DFT results

galena (PbS) in Fm3̄m, neutral vacancy on the sulfur sublattice, Pb-rich environment, 32 atoms per supercell by MS2 (remark: doubtful: it includes the strain energy of another functional's geometry) → formation energy 1.07 eV
Tl₃SbS₃ in R3m, neutral vacancy on the antimony sublattice, relative to the pure elements, supercell of 28 atoms by rev-vdW-DF2 (remark: doubtful: it includes the strain energy of another functional's geometry) → formation energy 3.41 eV